- LaRuAl in Pnma: DFT-r2SCAN plasma energy 2.16 eV, root-mean-square Fermi velocity 2.42 ×10⁵ m/s, resistivity–mean free path product (ρλ) 28.6 ×10⁻¹⁶ Ω m², minimum unscreened plasma frequency 1.85 eV, largest intraband plasma frequency 2.64 eV, ρ × λ (best axis) 20.4 ×10⁻¹⁶ Ω m²
- C10H7F2MnO2 in P-1, #2: r²SCAN+rVV10 electron effective mass for density of states calculations 5.0 m_e, NC (300 K) 2.8e+20 cm⁻³, energy offset of the second conduction band from the first 0.06 eV, hole effective mass 33 m_e, hole DOS mass mdh 18 m_e, effective valence band density of states (300 K) 1.9e+21 cm⁻³
- TlSc2PuO8 in Cmmm: DFT-r2SCAN electron m* (∥ c) 6.7 m_e, me* along a 39 m_e, me* along b 40 m_e
- Bi2InCa in P4/mmm, #123: r²SCAN+rVV10 size of the In NMR quadrupolar coupling CQ 65.4 MHz, highest NQR transition frequency for In 10.9 MHz, Vzz at the Bi nucleus 54.2 ×10²¹ V/m², EFG asymmetry parameter η at the Bi site 0.52, size of the Bi NMR quadrupolar coupling CQ 553 MHz, highest NQR transition frequency for Bi 90.2 MHz